Calculations on (tert-butylimido)tris(dimethylamido)tantalum adsorbed on a full inhibitor layer of (dimethylamino)trimethylsilane (bound by SiMe3(NMe2) → SiC5H14N* + ½ H2; 2.0 per nm²) on pristine W(110) (1.48 nm² cell) with rev-vdW-DF2//r2SCAN+rVV10 (remark: not checked against measurements) yield an adsorption energy of the intact molecule, negative when bound of -0.63 eV.
Calculations on HfCl4 adsorbed on a full inhibitor layer of bis(dimethylamino)dimethylsilane (bound by SiMe2(NMe2)2 + H* → SiC4H12N* + C2H7N; 1.8 per nm²), less one molecule per cell, on amorphous Al$_2$O$_3$ surface bearing 7.2 OH groups per nm² (1.11 nm² cell) with r2SCAN+rVV10 (remark: not checked against measurements; includes a rearrangement of the surface; one patch of a glass that a learned potential made; the slab has a lower form) yield an adsorption energy of the intact molecule, negative when bound of -2.67 eV.
With r2SCAN+rVV10, we obtain for MoCl5 adsorbed on a full inhibitor layer of butylphosphonic acid (bound by BuPO3H2 + OH* → PC4H10O3* + H2O; 3.3 per nm²) on amorphous HfO2 with 6.7 OH per nm² (1.19 nm² cell) (remark: not checked against measurements; one patch of a glass that a learned potential made; the adsorbed precursor has a lower state, perhaps behind a barrier) an adsorption energy of the intact molecule, negative when bound of -0.57 eV.
Calculations on MoCl5 adsorbed on a full inhibitor layer of acetylacetone (enol) (bound by Hacac → C5H7O2* + ½ H2; 2.4 per nm²) on pristine Pt(111) (1.67 nm² cell) with r2SCAN+rVV10 (remark: not checked against measurements) yield an adsorption energy of the intact molecule, negative when bound of -1.18 eV.